Computed values

compound  space group  case  theory  largest displacement of a host atom [Å]
Ir3 O8 Sn1  P2/m, No. 10  neutral H interstitial, 24-atom cell  PBEsol  0.273
zinc blende MgTe  -  neutral Li interstitial, 32-atom cell  LDA  0.085